First-principles data

H-loss channel forming Te(NiPr₂)⁻ in DEA to gaseous TeH(NiPr₂); ωB97M-V//ωB97X-D3(BJ) (remark: not checked against measurements); thermochemical threshold energy at 0 K: 0.92 eV